DFT results

| Formula | Space group | Functional | Number of electrons in occupied 3d states per Cr atom | Occupied Cr 3d band centre relative to E$_{F}$ [eV] | Number of electrons in occupied 3p states per Al atom | Occupied Al 3p band centre relative to E$_{F}$ [eV] |
|---|---|---|---|---|---|---|
| Al$_{5}$Cr | P6$_{3}$22 | DFT (r2SCAN) | 5.3 | -1.88 | 2.1 | -4.44 |